DFT results

| formula | system | method | remark | result |
|---|---|---|---|---|
| InP(110) + 5.4 F/nm² (adsorbed on the bare surface) | removal of one surface atom as PF3(g), surface unit cell of 1.47 nm² | RPBE//r2SCAN+rVV10 | not checked against measurements; a rebuilt layer, which a real surface needn't reach; an upper bound | removal energy (at the easiest site found, with any ligands taken from the surface) 2.18 eV |
| amorphous HfO2 with 6.7 OH/nm² | reaction O-H* + Ru(tmm)(CO)3 → O-Ru(CO)3(tmm·H)* (Ru(tmm)(CO)3 = tricarbonyl(trimethylenemethane)ruthenium) at a full inhibitor layer of 3-hexyne (bound by hexyne + H* → C6H11*; 2.5 per nm²), less one molecule per cell,, 1.19 nm² surface unit cell | optB88-vdW//r2SCAN+rVV10 | not checked against measurements; from a constrained structure, not a true saddle; one patch of a glass that a learned potential made; the true top may be higher | transition-state energy (relative to the separated reactants) 0.34 eV; activation barrier (from the adsorbed state) 1.35 eV; shift of the transition-state energy by the inhibitor (inhibited less uninhibited surface, each at its best site) 0.09 eV |
| TiBr adsorbed on the Si-terminated TiSi(210) surface (b < c < a) | - | rev-vdW-DF2 | this method missed its lab check | formation energy (against Ti(s), HBr(g) and H2(g)) -1.47 eV |
| the reaction NiCp(NO)* + H* → Ni(NO)* + CpH* on Ni-terminated δ-Ni2Si(100) (axes b < a < c) | - | optB88-vdW//rev-vdW-DF2 | this method puts whole depositions too far uphill | reaction energy (each species adsorbed separately) -0.18 eV |
| O3(ads) → O2(ads) + O(ads) on Rh(111) at an O precoverage of 6.0 nm⁻² | 1.01 nm² surface supercell | rev-vdW-DF2 | not checked against measurements; an adsorbed state may be short-lived; it may split as it lands | reaction energy (each species adsorbed separately) -2.07 eV |
| Si(100)-(2×1), with one H on each dimer atom versus amorphous Si3N4 with 4.3 NH2 and 4.3 NH per nm² | initial uptake of SiH3(NSi2H6) with no inhibitor, precursor supplied at 10 Pa | transition-state theory on optB88-vdW//r2SCAN+rVV10 (no better than guessing on published processes) | r2SCAN+rVV10 missed its lab check on sticking probabilities; first steps on ideal surfaces, not a film's selectivity; one patch of a glass that a learned potential made; the slab has a lower form; this approach missed its lab check on selectivity; uptake on Si3N4 may be too low | log10 of the uptake rate on H-terminated Si over that on Si3N4 (150 °C) -11.3; log10 of the uptake rate on H-terminated Si over that on Si3N4 (250 °C) -9.1; log10 of the uptake rate on H-terminated Si over that on Si3N4 (350 °C) -7.6 |
| amorphous form of InGaZnO4 | Zn atom (neighbours O at 1.98, 2.00 and 2.01 Å; H at 1.65 Å; nearest metal Zn at 2.66 Å; 1.65 Å from the defect) at an O vacancy holding one H (charge +1; as H on metal; the missing O was bonded to 1 Ga and 3 Zn; nearest metals Zn at 1.8 Å, Zn at 1.9 Å, Zn at 2.6 Å, Ga at 3.0 Å and In at 3.4 Å) | HSE06 on r2SCAN geometries | such values missed their lab check; a learned potential made the glass | quadrupole coupling C_Q of ⁶⁷Zn -14.9 MHz; field-gradient asymmetry η 0.33 |
| the gas-phase oxidative addition Ru(dmbd)(CO)2 + NH3 → RuH(dmbd)(NH2)(CO)2 | dmbd: 2,3-dimethylbutadiene | ωB97X-D3(BJ) (ωB97X-V for some structures) | a species has a lower, rearranged form | reaction entropy at 298 K and 1 bar -147.1 J/(mol K); zero-point contribution to the reaction enthalpy 0.7 kJ/mol |
| HfO2 on Ge(001) | Hf atom (bonded to 7 O at 1.91 to 2.29 Å; 1.7 Å into the amorphous HfO2 from the interface) in a stack | HSE06 | one small model of the interface | intrinsic-atomic-orbital (IAO) charge of Hf (ground state) 1.47 e |
| TaCl5 on freestanding 1L-MoS2 | 0.72 intact molecules per nm² | r2SCAN+rVV10 | - | deformation energy of the surface 0.00 eV; deformation energy of the adsorbate 0.11 eV; interaction energy of the deformed adsorbate and surface -0.56 eV; nonlocal dispersion term of the adsorption energy -0.42 eV; zero-point energy change on adsorption 0.01 eV; highest harmonic wavenumber of the adsorbate 426 cm-1 |
| o-phase Hf0.5Zr0.5O2(100) on an amorphous SiO2 layer | Hf atom (bonded to 7 O at 1.91 to 2.48 Å; 2.2 Å from the defect's centre; 1.1 Å into the orthorhombic Hf0.5Zr0.5O2 from the interface) at an O vacancy (charge +2; 1.8 Å into the orthorhombic Hf0.5Zr0.5O2 from the interface) in a stack | PBEsol ΔSCF on HSE06 geometries | atoms' shifts narrowly missed their lab check; one small model of the interface; the alloy is an ordered stand-in; the frozen core made Hf's shifts 21% too large in test molecules | core-level Hf 4f binding-energy shift (relative to the mean line inside the orthorhombic Hf0.5Zr0.5O2 without the defect) 0.64 eV; initial-state part of the Hf 4f shift (relative to the mean line inside the orthorhombic Hf0.5Zr0.5O2 without the defect) 0.55 eV; final-state (screening) part of the Hf 4f shift (relative to the mean line inside the orthorhombic Hf0.5Zr0.5O2 without the defect) 0.09 eV |
| gas-phase reaction IrI3 + NH3 → IrI2(NH2) + HI | - | transition-state theory on ωB97M-V//PBE0-D3(BJ) | not checked against measurements; unsure, as CCSD(T) disagrees; a ground state's spin is unsure; the products need a change of spin; the barrier from the reactants' complex may be much higher | log10 of the rate per molecule in s⁻¹ under 100 Pa of the co-reactant (200 °C) -2.9; log10 of the rate per molecule in s⁻¹ under 100 Pa of the co-reactant (300 °C) -1.9; log10 of the rate per molecule in s⁻¹ under 100 Pa of the co-reactant (400 °C) -1.1 |